Computed values

## Mn2Co4In3Ga3 in I4/mmm, no. 139
HSEsol results
remark: doubtful
energy of mixing from MnCo2Ga3 and MnCo2In3 in the P4/mmm structure: 45.38 meV/atom